Calculated properties

r²SCAN gives Sc₂Te₂Se (Cc, monoclinic) a volume of 28 Å³/atom.
HSE gives ZrIrPtAu (Pmmm, orthorhombic) an elastic Debye temperature of 329.2 K.
GGA-PBEsol gives BeSnPAs (I2₁2₁2₁, orthorhombic) a hole mass (harmonic mean over directions) of 0.179 m_e, a shear modulus (Hill average) of 46.56 GPa, a Young's modulus (Hill average) of 115.0 GPa, a Poisson's ratio (Hill average) of 0.235 and a longitudinal speed of sound in a polycrystal of 5.360 km/s.
GGA-PBEsol gives TaSiAs (P4/nmm, tetragonal) an elastic constant C33 of 353.6 GPa, an elastic constant C44 of 98.39 GPa, a Poisson's ratio (Hill average) of 0.239, a longitudinal speed of sound in a polycrystal of 5.694 km/s, a transverse speed of sound in a polycrystal of 3.336 km/s and an elastic Debye temperature of 438.4 K.